First-principles data

Si, substitutional S dopant adjacent to an interstitial Ni atom, N↑ − N↓ equivalent to 0 μB at q = +2 and 1 μB at q = +1 | HSE06 (remark: such barriers missed their lab check, and real ones can be far lower) | classical activation energy for hole capture at charge +1, from the CC diagram: 0.22 eV | Marcus-theory energy barrier to hole capture, initial charge +1: 0.35 eV
β-Si3N4, interstitial Ti atom, N↑ − N↓ equivalent to 1 μB at q = -1 and 0 μB at q = -2 | HSE06 (remark: one charge is never the lowest (negative U); a lower electronic state was found; such barriers missed their lab check, and real ones can be far lower) | classical electron trapping barrier from configuration-coordinate potential energy curves, defect charge -1 before capture: 0.00 eV | Marcus-theory energy barrier to electron capture, initial charge -1: 0.00 eV
monoclinic ZrO2 in P21/c, Ge on Zr's site, net spin 1 μB at charge -1 and 0 μB at charge -2 | HSE06 (remark: one charge is never the lowest (negative U); the host also self-traps holes; such barriers missed their lab check, and real ones can be far lower) | classical activation energy for hole capture at charge -2, from the CC diagram: 1.44 eV | Marcus-theory energy barrier to hole capture, initial charge -2: 1.22 eV
m-HfO2, Hg on the Hf site, total magnetic moment 1 μB for q = -3 and 0 μB for q = -4, metastable configuration at q = -4 | r2SCAN (remark: one charge is never the lowest (negative U); one vibration describes it poorly; such barriers missed their lab check, and real ones can be far lower) | classical electron trapping barrier from configuration-coordinate potential energy curves, defect charge -3 before capture: 0.61 eV